Computed values

initially bare cubic TaN(100), then modified (added F: 10.4 per nm²), recoil ejection of F from the surface, single recoil event of 6.123 eV, outermost F knocked outward at 0° to the surface normal, 1 F-Ta bond to the substrate, 0.77 nm² supercell at 0 K / r²SCAN molecular dynamics / peak restoring force on F 4.34 eV/Å / outward normal displacement of F at peak force 0.53 Å / emission angle with respect to the normal at the moment the fluorine escapes the surface 5 deg / lateral translational energy of F upon detachment from the surface 0.01 eV / E_k(slab) when the F gets clear of the surface 0.14 eV / max. displacement in the slab as the F gets clear 0.28 Å